{"compound": "aluminium tantalate (AlTaO4)", "space_group": "#60", "system": "(010) slab, 17.1 Å film", "method": "MACE-MPA-0+D3(BJ) (machine-learned potential)", "E_surf [J/m2]": 1.5}
{"compound": "monoclinic zirconium oxide", "system": "(010) slab, 7.8 Å film", "method": "DFT-LDA", "electron affinity (EA) [eV]": 1.8, "expt.": "ZrO2 (phase not stated): electron affinity = 2.07 eV"}